Ti2Ta4C3As3 [C2/c] was studied in DFT (r2SCAN), where its maximum ρλ over the transport axes equals 22.3 ×10⁻¹⁶ Ω m².